Within PET-OMat-S (machine-learned potential), Al2CuTa (Fmmm) is found to have a volume of 15 Å³/atom.